DFT results

Formula  Symmetry  Theory  Result
Y6Mg5In  Cmmm  DFT (r2SCAN)  colour CIELAB (L*) 78; colour CIELAB (a*) 1; colour CIELAB (b*) 0.00; colour CIELAB (C*) 1
Rb<sub>2</sub>GdTbTe<sub>4</sub> (rubidium gadolinium terbium telluride)  P-3m1  r²SCAN+rVV10 shifted to the HSE06 gap  refractive index at long wavelengths 2.49; electronic permittivity 6.19; refractive index at 589 nm 2.82; birefringence at long wavelengths 0.148; birefringence at 589 nm 0.301; onset of direct absorption at 1 per μm 2.50 eV
SrSbS3  Pnma  DFT (r2SCAN)  wavelength (dip in reflectance) 500 nm; reflectance (dip in reflectance) 25 %
CrPd<sub>5</sub>Pt<sub>2</sub> intermetallic  Pbam  DFT (r2SCAN)  formation energy -0.14 eV/atom
Mg<sub>2</sub>ZnGa intermetallic  P4/mmm  DFT (r2SCAN)  interband ε2 (0.5 eV) 63; interband ε2 (0.75 eV) 36; interband ε2 (1 eV) 24; interband ε2 (1.25 eV) 30; interband ε2 (1.5 eV) 22; interband ε2 (2 eV) 12
ordered MoSe<sub>0.5</sub>S<sub>1.5</sub>  P-6m2  r²SCAN+rVV10  distance to the next valence band 0.01 eV
RaC2O4·H2O  C2/m  r²SCAN shifted to the HSE06 gap  refractive index at 589 nm (at 53° from a) 1.52; refractive index at 589 nm (along b) 1.64; refractive index at 589 nm (at 21° from c) 1.79
Ag<sub>14</sub>InBi intermetallic  P4/mmm  DFT (r2SCAN)  formation energy 0.03 eV/atom
Am6ZrO12  R-3  DFT (r2SCAN)  electrons per atom (filled shells, Am 6d) 1.2; band centre from the Fermi level (filled shells, Am 6d) -4.51 eV; electrons per atom (filled shells, Am 5f) 6.1; band centre from the Fermi level (filled shells, Am 5f) -1.14 eV; electrons per atom (filled shells, Zr 4d) 1.7; band centre from the Fermi level (filled shells, Zr 4d) -4.73 eV
Cs<sub>3</sub>CeY<sub>2</sub>Te<sub>6</sub> (cesium cerium yttrium telluride)  C2/m  r²SCAN+rVV10  other spins edge below the valence band top 0.69 eV; other spins edge above the conduction band bottom 0.05 eV
La2C  R-3m  r²SCAN+rVV10  absorption of a small sphere in water (400 to 700 nm) 17 μm²/μm³; absorption of a small sphere in water (700 to 1350 nm) 8.8 μm²/μm³
Zr<sub>2</sub>Ni<sub>4</sub>GaAl intermetallic  P-3m1  DFT (r2SCAN)  mean Bader basin volume (Zr) 13.5 Å³; mean Bader basin volume (Ni) 16.4 Å³; mean Bader basin volume (Ga) 14.7 Å³; mean Bader basin volume (Al) 8.0 Å³